DFT results

Si₁₀VW₄ [I4/mmm], at a pressure of 8 GPa
functional: PBE
volume change: -3.499 %

Ba₂O₆SnTi [P4/mmm], at a pressure of 2 GPa
functional: r²SCAN
volume change: -1.145 %

AgGaOS [P3m1], at a pressure of 2.5 GPa
functional: PBEsol
volume change: -2.806 %

C₄PtSnTa₄ [P3m1], at a pressure of 4.5 GPa
functional: PBEsol
volume change: -2.392 %

Au₂Bi [P6₃/mmc], at a pressure of 0.5 GPa
functional: PBEsol
volume change: -0.448 %

V2O3 [R-3m], at 2 GPa
functional: PBEsol
volume change: -4.939 %

BaPb₂S₆Sr [I4̄2m], at a pressure of 3 GPa
functional: PBEsol
volume change: -5.891 %

Al₂BiO₆Sc [I4̄2m], at a pressure of 4 GPa
functional: PBEsol
volume change: -1.870 %

Ba₃P [P6₃/mcm], at a pressure of 2 GPa
functional: r²SCAN
volume change: -18.57 %

Sb₃Th₅ [P6₃/mcm], at a pressure of 8 GPa
functional: r²SCAN
volume change: -8.246 %

WMoO6 [P4/mmm], at 4 GPa
functional: PBEsol
volume change: -1.627 %

AlBGaN₃ [P3m1], at a pressure of 12 GPa
functional: PBE
volume change: -4.994 %